First-principles data

compound & system & functional & remark & Et − Ev (+1/0), GaN [eV] \\
\hline
O on N's site with added H near the interface of Si3N4 on the polar faces of GaN & 1.4 Å into the GaN from interface 1, the Ga face, (0001), of GaN against Si3N4 & HISS & one site in one model; a metastable level in HSE06; includes a wider rearrangement of the stack; the same calculation in HSE06 missed its lab check & 1.26 \\